First-principles data

We ran r²SCAN+U on Co₂Y₅O₁₂ (P1, No. 1) and found that its cell volume per atom is 12.4 Å³ per atom.
When Sn₇Ir₅ (I4mm, No. 107) is calculated with DFT-r2SCAN, the temperature coefficient of resistance (TCR) at 300 K is 0.35 % per K, the electrical resistivity at 77 K is 13 μΩ cm, the 300 K resistivity of a 8 nm line along the most conductive of the three axes is 82 μΩ cm, the current-weighted MFP at 300 K is 5.1 nm, the Drude lifetime τ_D at T = 300 K is 11 fs and the Wiedemann–Franz estimate of κ_e at T = 300 K is 12 W/m-K.
When electrons as charge carriers in BiMgSrF (P4/nmm, No. 129) is calculated with HSE06 + SOC, the thermoelectric power at 900 K and a carrier density of 1e+18 cm⁻³ is -439 uV/K, the thermoelectric power at 900 K and a carrier density of 1e+19 cm⁻³ is -354 uV/K, the thermoelectric power at 900 K and a carrier density of 1e+20 cm⁻³ is -195 uV/K and the thermoelectric power at 900 K and a carrier density of 1e+21 cm⁻³ is -92 uV/K.
When Ba2Ru3O10 (C2/m) is calculated with PBEsol+U (remark: has imaginary modes), the high-frequency dielectric constant ε_∞ is 8.85, the refractive index n is 2.97, the refractive index anisotropy (Δn) is 1.052, the sub-bandgap reflectance is 0.247, the α_e is 36.5 Å³ per formula unit and the max. polar LO freq. is 760 cm^-1.
When InAsTe₃ (P2₁/m, No. 11) (at 300 kelvin) is calculated with r²SCAN+rVV10, the upper cut-off frequency enclosing 50% of the integrated spectral thermal conductivity κ(ω) is 26 cm^-1 and the upper cut-off frequency enclosing 90% of the integrated spectral thermal conductivity κ(ω) is 79 cm^-1.
We ran r²SCAN+U on Cr₃FeZn₂O₈ (R-3m, No. 166) and found that its root mean square atomic displacement (Zn, ∥ c, 298 K) is 0.071 angstrom, its rms displacement of Zn perpendicular to c at 298 K is 0.070 angstrom, its root mean square atomic displacement (Fe, ∥ c, 298 K) is 0.058 angstrom, its rms displacement of Fe perpendicular to c at 298 K is 0.069 angstrom, its root mean square atomic displacement (Cr, ∥ c, 298 K) is 0.058 angstrom and its rms displacement of Cr perpendicular to c at 298 K is 0.056 angstrom.
We ran DFT-r2SCAN on YNiGe2 (Cmcm) and found that its ħω_p is 4.6 eV, its Fermi-surface rms of the electron group velocity is 0.58 ×10⁶ m/s, its D(E_F) including both spins is 0.43 per eV per atom, its Eliashberg coupling constant λ is 0.51, its transport electron-phonon coupling constant is 0.52 and its λ_tr-weighted median phonon energy is 15 meV.
We ran r²SCAN+rVV10 on Ga₂Se₂S (I4₁md, No. 109) and found that its heat capacity per unit mass at constant volume and 298 K is 0.350 J g⁻¹ K⁻¹.